Computed values

Compound & Symmetry & Method & Remark & Result \\
\hline
ZrGe & Cmcm & r²SCAN & - & resistivity–mean free path product along the worst axis 27.5 ×10⁻¹⁶ Ω m² \\
AuTa₂ & P4₂/mnm & r²SCAN & metallic, and in good metals electrons carry most of the heat & B/G 2.31; speed of sound (longitudinal) 4.42 km/s; sound velocity v_T (shear mode) 2.32 km/s; mean sound velocity v_m 2.59 km/s; θ_Debye 297 K; minimum lattice thermal conductivity 0.75 W/(m K) \\